First-principles data

We ran optB88-vdW//rev-vdW-DF2 on the Cl-transfer step from adsorbed SiCl2 to the Rh(111) surface, SiCl2* → SiCl* + Cl* (remark: not checked against measurements) and found that its reaction energy relative to isolated adsorbed species, without coadsorbate interactions is -0.52 eV.
We ran HSE06 on the in-layer Ga interstitial in free-standing GaSe monolayer (remark: the same atoms are lower as another defect; such sites, shapes and spins missed their lab check) and found that its total magnetic moment (spin only) in charge state +1 is 0.0 μB, its total magnetic moment (spin only) in charge state 0 is 1 μB and its total magnetic moment (spin only) in charge state -1 is 0.0 μB.
We ran ωB97M-V//r2SCAN+rVV10 on the reaction Ru(PhEt)(Et-chd) → Ru(PhEt)* + Et-chd (Ru(PhEt)(Et-chd) = (1-ethyl-1,4-cyclohexadiene)(ethylbenzene)ruthenium) on amorphous Al2O3 surface with an OH density of 7.2 nm⁻² (supercell area of 1.11 nm²) (remark: not checked against measurements; one patch of a glass that a learned potential made; the slab has a lower form) and found that its reaction energy including product desorption, relative to the separated reactants is 1.49 eV.
When the reaction SiMe2(NMe2)2 → C6H17N2Si* + H* (by C-H scission; SiMe2(NMe2)2 = bis(dimethylamino)dimethylsilane) on pristine W(110) (1.13 nm² periodic slab, gas held at 10 Pa) is calculated with transition-state theory on r2SCAN+rVV10 (remark: this method missed its lab check on sticking probabilities; with estimated vibrations), the Arrhenius activation energy for reaction from the adsorbed state (250 °C) is 0.09 eV, the log10 of the frequency factor for reaction of the adsorbed molecule in s⁻¹ at 250 °C is 12.4, the log10[k(250 °C)/s⁻¹] for the adsorbed precursor state reacting is 11.5, the log10 kr (reverse reaction, kr in s⁻¹) at 250 °C is 5.7 and the log10 γ (γ = reaction probability per collision) at 250 °C is 0.0.